Computed values

| formula | space group | case | theory | remark | result |
|---|---|---|---|---|---|
| the reaction H2O* → OH* + H* on Si-terminated CoSi2(111) precovered with 5.4 SiCl per nm² | - | 1.12 nm² cell | rev-vdW-DF2 | this method missed its lab check on clean surfaces' barriers | activation barrier from the adsorbed reactant 0.40 eV; reverse activation barrier from the separately adsorbed products 0.85 eV; energy of the transition state less that on the clean surface, both relative to the gas -0.11 eV |
| splitting of adsorbed TiCl into titanium and chlorine adatoms on the aluminum-terminated (110) face of gamma-phase TiAl | - | - | rev-vdW-DF2 | this method missed its lab check | activation barrier from the adsorbed reactant 0.96 eV |
| a-InGaZnO<sub>4</sub> | - | Ga atom (bonded to 4 O; 3.25 Å from the defect) at interstitial H (charge +1; as a hydroxyl; nearest metals Ga at 2.4 Å, Ga at 2.7 Å, Zn at 2.7 Å, Ga at 2.8 Å and Ga at 3.2 Å) | HSE06 on r²SCAN geometries | such values missed their lab check; a learned potential made the glass; includes a lasting rearrangement of the glass | quadrupole coupling C_Q of ⁷¹Ga 10.0 MHz |
| gas-phase reaction Zr(NMe2)4(thf) → Zr(NMe2)4 + THF | - | thf: tetrahydrofuran | PBE0-D3(BJ) | - | Zr-O distance to the leaving ligand in the reactant 2.491 Å; total Wiberg-Mayer bond order to the leaving ligand 0.18; relaxed force constant of the bond that breaks 40 N/m; Bader charge on the leaving ligand in the reactant 0.01 e; electronic dissociation energy to unrelaxed fragments 81 kJ/mol |
| gas-phase dissociation Ru(EtCp)(dmpd) → Ru(dmpd) + EtCp | - | dmpd: 2,4-dimethylpentadienyl | PBE0-D3(BJ)//ωB97X-D3(BJ) | not checked against measurements | bond dissociation energy at 0 K 5.26 eV |
| the reaction AlH(CH3)2Cl* + NiCl* → Al(CH3)2Cl* + NiHCl* on Al/Ni-terminated NiAl(110) | - | - | harmonic transition-state theory on RPBE//rev-vdW-DF2 | only an estimate, as no saddle converged | log10 of the forward rate constant in s⁻¹ (200 °C, per site at unit coverages) 8.9; log10 of the forward rate constant in s⁻¹ (300 °C, per site at unit coverages) 9.5; log10 of the forward rate constant in s⁻¹ (400 °C, per site at unit coverages) 9.9; log10 of the backward rate constant in s⁻¹ (300 °C, per site at unit coverages) 4.9 |
| amorphous In-Ga-Zn oxide (In:Ga:Zn = 1:2:1) | - | H atom (of a hydroxyl; nearest O at 0.999 and 1.62 Å; its O has Ga at 1.89 Å (which has 4 O), Ga at 2.19 Å (5 O)) at an O vacancy holding two H (charge +2; as one H on metal and a hydroxyl; the missing O was bonded to 1 In, 2 Ga and 1 Zn; nearest metals Ga at 1.7 Å, Ga at 2.2 Å, In at 2.4 Å, Zn at 2.5 Å and Zn at 3.6 Å) | LAK on r²SCAN geometries | such values missed their lab check, which had only other elements; a learned potential made the glass | quadrupole coupling C_Q of ²H 0.189 MHz; field-gradient asymmetry η 0.14 |
| NiSi<sub>2</sub> | Fm-3m, no. 225 | vacancy on the Si sublattice | RPBE | not checked against measurements | relaxation volume -8.2 Å³; slope of the formation energy with tensile biaxial strain in the (001) plane 41 meV/%; slope of the formation energy with tensile strain under uniaxial stress along [100] 12 meV/% |
| reaction MoBr4(g) + 2 H2O(g) → Mo(s) + O2(g) + 4 HBr(g) | - | - | optB88-vdW//rev-vdW-DF2 | this method missed its lab check, putting depositions too far uphill | electronic reaction energy 5.94 eV; reaction free energy with each gas at 1 bar (200 °C) 4.42 eV; reaction free energy with each gas at 1 bar (300 °C) 4.18 eV; reaction free energy with each gas at 1 bar (400 °C) 3.96 eV |
| SiO<sub>2</sub> on the polar planes of SiC (4H polytype) | - | Si atom (bonded to 4 C at 1.79 to 1.92 Å; 1.8 Å from the defect's centre; 1.4 Å into the 4H-SiC from the interface at the C face (000-1) of 4H-SiC) at a C dangling bond (backed by three Si) (charge -1; 0.8 Å into the 4H-SiC from the interface at the C face (000-1) of 4H-SiC) in a stack | r²SCAN ΔSCF on HSE06 geometries | atoms' shifts narrowly missed their lab check; one small model of the interface; the frozen core made Si's shifts 12% too large in test molecules | core-level Si 2p binding-energy shift (relative to the mean line inside the 4H-SiC without the defect) -1.01 eV |
| non-crystalline In–Ga–Zn oxide with [In]:[Ga]:[Zn] = 1:1:4 | - | O atom (bonded to 4 Zn; 3.38 Å from the defect) at interstitial H (charge +1; as a hydroxyl; nearest metals Zn at 2.3 Å, Zn at 2.5 Å, Zn at 2.5 Å, In at 2.6 Å and Ga at 2.7 Å) | HSE06 on r²SCAN geometries | such values missed their lab check; a learned potential made the glass | quadrupole coupling C_Q of ¹⁷O -3.06 MHz |
| aqueous complexation reaction [Ru(NH<sub>3</sub>)<sub>4</sub>(H<sub>2</sub>O)<sub>2</sub>]2+ + NH<sub>3</sub> = [Ru(NH<sub>3</sub>)<sub>5</sub>(H<sub>2</sub>O)]2+ + H<sub>2</sub>O | - | - | PBE0-D3(BJ)/SMD//B3LYP-D4 with no outer waters | the same calculation in ωB97M-V/SMD missed its lab check; the method's mean absolute error on like measurements is 8.8 log units | log10 of the binding constant at 25 °C 6.8 |
| a 4-layer stack of InSe in AbbA BaaB AbbA BaaB stacking | - | sites lettered from the bottom, anions in capitals | HSE06 on r²SCAN+rVV10 geometries | not checked against measurements | valence band maximum relative to the vacuum above (at 0.11 of the way from Γ to K) -5.957 eV; share of the valence band maximum on layer 1 from the bottom 15 %; share of the valence band maximum on layer 2 from the bottom 35 %; share of the valence band maximum on layer 3 from the bottom 35 %; share of the valence band maximum on layer 4 from the bottom 15 %; conduction band minimum relative to the vacuum above (at Γ) -4.421 eV |
| initially bare wurtzite ZnO(10-10) with 3.0 O per 100 Å² each replaced by 2 Cl | - | 1.34 nm² surface cell | HSE06//r²SCAN+rVV10 | a rebuilt layer, which a real surface needn't reach | shift of the vacuum level from the unmodified surface (against the potential deep in the slab) 0.54 eV |
| amorphous In-Ga oxide (In:Ga = 1:5) | - | Ga atom (bonded to 5 O at 1.85 to 2.07 Å) (the higher in coupling of 2 such), defect-free, quenched sample 1 | r²SCAN with semicore states | such values missed their lab check; a learned potential made the glass | quadrupole coupling C_Q of ⁷¹Ga -23.4 MHz |
| atomic N adsorbed on bare Si0.5Ge0.5(100), with buckled dimers (p(2×2)) | - | areal density of adsorbates: 0.82 nm⁻² | r²SCAN+rVV10 | this method missed its lab check; the gap nearly closes, so it's sensitive to the cell and method; one random arrangement of the alloy; a bond of the surface opens | adsorption energy (negative if bound) -5.19 eV; adsorption energy (against half a free N2 molecule) -0.39 eV |
| gas-phase reaction Ir(MeCp)(cod) → Ir(cyclo[CH2CH2CHCHCH2CHCHCH])(MeCp) + H | - | cod: 1,5-cyclooctadiene | PBE0-D3(BJ) | not checked against measurements | reaction enthalpy at 298 K 367.9 kJ/mol; reaction entropy at 298 K and 1 bar 123 J/(mol K) |
| reaction Ti(CH3CH(CH3)O)* → Ti(CH3C(CH3)O)* + H* on Si-terminated C49-TiSi2(021) (axes a < c < b) | - | - | harmonic transition-state theory on rev-vdW-DF2 | this method missed its lab check on barriers; the barrier may be too low, as DFT didn't follow the whole path | log10 of the forward rate constant in s⁻¹ (200 °C) 4.4; log10 of the forward rate constant in s⁻¹ (300 °C) 5.9; log10 of the forward rate constant in s⁻¹ (400 °C) 6.9; log10 of the backward rate constant in s⁻¹ (300 °C, per site at unit coverages) 8.0 |
| polar orthorhombic (Pca21) HfO2 with Ce on 18.8% of the cation sites | - | stress-free, one quasi-random Hf26Ce6O64 cell, uniform polarization reversal with oxygen crossing the cation planes, through Pbcm | GGA-PBEsol | not checked against measurements | switching barrier 148.3 meV per formula unit; energy of the reversed state relative to the start, with the dopants left in place 1.2 meV per formula unit; spontaneous polarization (half the charge switched along c) 73.8 μC/cm² |
| gaseous InMe(OEt)⁻ | - | anion of: ethoxo(methyl)indium | ωB97M-V//ωB97X-D3(BJ) | - | ground-state spin multiplicity 1 |
| aqueous cleavage of the Si-Si bond of SiH3-SiH3 (a cluster model of silicon) by water | - | 3 additional explicit water molecules, pure water, direct pathway without an adduct | ωB97M-V/SMD//B3LYP-D4 | this method missed its lab check | gas-phase electronic part of the Gibbs energy barrier at 25 °C 170.5 kJ/mol; continuum solvation part of the Gibbs energy barrier at 25 °C -75.8 kJ/mol; zero-point part of the Gibbs energy barrier at 25 °C -0.8 kJ/mol; thermal enthalpy part of the Gibbs energy barrier at 25 °C -1.5 kJ/mol; entropic (-TΔS) part of the Gibbs energy barrier at 25 °C 39.6 kJ/mol |
| BBB on Ru(10-15) | - | - | RPBE//rev-vdW-DF2 | the same calculation in rev-vdW-DF2 missed its lab check | formation energy (against BH3(g) and H2(g)) -4.26 eV |
| polar orthorhombic HfO<sub>2</sub> (space group 29) with cation-site Mg at 3.12% and compensating O vacancies on 1.56% of the O sublattice | - | (001) film, in-plane biaxial strain +1%, a single quasi-random Hf<sub>31</sub>MgO<sub>63</sub> configuration, best (lowest) unconstrained path found for reversing P in 32 f.u. | r²SCAN+rVV10 | not checked against measurements; the path passes a structure below both polar states | switching barrier 34.4 meV per formula unit |
| Hf(HCl)NCl2 adsorbed on Hf/N-terminated HfN(100) | - | - | rev-vdW-DF2 | - | Hf-N bond length within the adsorbate 1.86 Å |
| bare (110) face of RuAl | - | surface Ru atom (bonded to 6 Al and 4 Ru, and to C and O of the adsorbate; 0.1 Å above the adsorbate-free surface's top heavy atom; one of 3 alike) beside intact adsorbed W(CO)6, adsorbed at an areal density of 1.00/nm² | RPBE ΔSCF on r²SCAN+rVV10 geometries | its lab check passed, but had no case like this; at best metastable, as a reacted form is lower | core-level Ru 3d5/2 binding-energy shift (relative to the substrate's own line) 0.29 eV |
| the aqueous cleavage of the Si-C bond of Si(OH)F2-CH3 (a cluster model of a low-k organosilicate) by HF2⁻ | - | 3 further explicit waters, etchant at 1 mol/L, associative path | r²SCAN-D4/SMD//B3LYP-D4 | this method missed its lab check; the change with temperature is unreliable; B3LYP-D4 and ωB97M-V disagree, so the saddle may be misplaced | log10 of the Eyring rate per bond in s⁻¹ (80 °C, 1 mol/L of etchant) -4.7 |
| SiBrI<sub>2</sub>* → SiBrI* + I* on the Si-terminated tetragonal MoSi<sub>2</sub>(112) surface | - | - | harmonic transition-state theory on rev-vdW-DF2 | this method missed its lab check on barriers; the surface itself rearranges | log10 of the forward rate constant in s⁻¹ (200 °C) 9.1; log10 of the forward rate constant in s⁻¹ (300 °C) 9.7; log10 of the forward rate constant in s⁻¹ (400 °C) 10.2; log10 of the backward rate constant in s⁻¹ (300 °C, per site at unit coverages) 5.6 |
| Si solute at the Σ3 (112)[1-10] STGB in fcc Al | - | 1 solute atom per 0.78 nm² | r²SCAN | this method missed its lab check | segregation energy from a substitutional site in bulk Al (negative if bound) (most stable site) -0.22 eV |
| amorphous In-Ga mixed oxide with a molar In-to-Ga ratio of 2:1 | - | O atom (bonded to 2 In and 1 Ga; 2.84 Å from the defect) at an O vacancy (charge +2; the missing O was bonded to 3 In and 1 Ga; nearest metals Ga at 2.1 Å, In at 2.4 Å, In at 2.6 Å, Ga at 3.2 Å and In at 3.3 Å) | HSE06 on r²SCAN geometries | such values missed their lab check; a learned potential made the glass | quadrupole coupling C_Q of ¹⁷O 5.46 MHz |
| capture of a free electron by vapor-phase AsH(SiH<sub>3</sub>) with dissociation to AsH⁻ + SiH<sub>3</sub> | - | - | B2GP-PLYP-D3(BJ)//ωB97X-D3(BJ) | not checked against measurements | thermochemical threshold energy at 0 K 1.59 eV |
| zincblende InSb | F-43m, no. 216 | substitutional S on the Sb site, Δμ<sub>i</sub> = 0 for all elements, relative to the elemental phases | r²SCAN+rVV10 with HSE06 band edges | an unsure finite-size correction; not checked against measurements | formation energy with Fermi level in mid gap -0.60 eV; most stable charge with Fermi level in mid gap 1 e |
| 1,3-CHD_ads → cyclo[CH<sub>2</sub>CHCHCHCHCH]_ads + H_ads on the (211) facet of Rh | - | chd: 1,3-cyclohexadiene | rev-vdW-DF2 | this method missed its lab check | activation barrier from the adsorbed reactant 0.42 eV; energy of the transition state relative to the gas-phase reactant -2.52 eV |